Calculations on platinum sulfide (Pt2S5) (Pmmm) with r2SCAN+rVV10, for the best-conducting or the mean polarisation yield a ħω_p of the lowest plasmon (most conductive polarisation or polarisation average) of 1.79 eV.
Calculations on aluminum (Al) (P6_3/mmc) with r2SCAN, for the best-conducting or the mean polarisation yield a ħω_p of the lowest plasmon (most conductive polarisation or polarisation average) of 16.07 eV.
With r2SCAN, for the best-conducting or the mean polarisation, we obtain for CaAg2Al3 (P6/mmm) (remark: above a zero of ε1 at 1.09 eV that is too damped to count) a ħω_p of the lowest plasmon (most conductive polarisation or polarisation average) of 12.20 eV.
Calculations on strontium hafnium nitride (SrHf2N3) (Immm) with r2SCAN, for the best-conducting or the mean polarisation yield a ħω_p of the lowest plasmon (most conductive polarisation or polarisation average) of 1.96 eV.
Calculations on YSiS (P31m) with r2SCAN, for the best-conducting or the mean polarisation (remark: above a zero of ε1 at 1.25 eV that is too damped to count) yield a ħω_p of the lowest plasmon (most conductive polarisation or polarisation average) of 17.51 eV.
Calculations on Rb2HfTe2F (P-3m1) with r2SCAN+rVV10, for the best-conducting or the mean polarisation yield a ħω_p of the lowest plasmon (most conductive polarisation or polarisation average) of 1.24 eV.
With r2SCAN+rVV10, for the best-conducting or the mean polarisation, we obtain for the Pt-Au-In-Sn compound Pt3AuIn7Sn (R3m) a ħω_p of the lowest plasmon (most conductive polarisation or polarisation average) of 12.93 eV.
Calculations on aluminum zirconium nitride (Al3Zr10N16) (R-3m) with r2SCAN, for the best-conducting or the mean polarisation yield a ħω_p of the lowest plasmon (most conductive polarisation or polarisation average) of 0.90 eV.
With r2SCAN+rVV10, for the best-conducting or the mean polarisation, we obtain for LiMgPtAuSb2 (Pmm2) (remark: above a zero of ε1 at 2.35 eV that is too damped to count) a ħω_p of the lowest plasmon (most conductive polarisation or polarisation average) of 14.59 eV.
Calculations on lithium magnesium gallium oxide (LiMgGa10O16) (C222_1) (wavelength: 633, thickness: 10) with r2SCAN, for the best-conducting or the mean polarisation yield a ħω_p of the lowest plasmon (most conductive polarisation or polarisation average) of 1.43 eV.
With r2SCAN, for the best-conducting or the mean polarisation, we obtain for Zr3C2Cl2 (R-3m) (remark: above a zero of ε1 at 1.77 eV that is too damped to count) a ħω_p of the lowest plasmon (most conductive polarisation or polarisation average) of 11.38 eV.
Calculations on rubidium sodium magnesium antimonide (RbNaMgSb) (P4/nmm) with r2SCAN, for the best-conducting or the mean polarisation yield a ħω_p of the lowest plasmon (most conductive polarisation or polarisation average) of 1.43 eV.
Calculations on strontium lanthanum silicide (Sr7LaSi16) (Cmmm) with r2SCAN+rVV10, for the best-conducting or the mean polarisation yield a ħω_p of the lowest plasmon (most conductive polarisation or polarisation average) of 13.59 eV.
With r2SCAN, for the best-conducting or the mean polarisation, we obtain for MgIn5Ga (Pbcm) a ħω_p of the lowest plasmon (most conductive polarisation or polarisation average) of 11.42 eV.
With r2SCAN, for the best-conducting or the mean polarisation, we obtain for divanadium nitride (V2N) (P4_2/mnm) (remark: above a zero of ε1 at 0.89 eV that is too damped to count) a ħω_p of the lowest plasmon (most conductive polarisation or polarisation average) of 13.90 eV.
With PBEsol, for the best-conducting or the mean polarisation, we obtain for Ba3La2Ge2Se4 (R-3m) (wavelength: 555, thickness: 200) (remark: above a zero of ε1 at 1.22 eV that is too damped to count) a ħω_p of the lowest plasmon (most conductive polarisation or polarisation average) of 11.07 eV.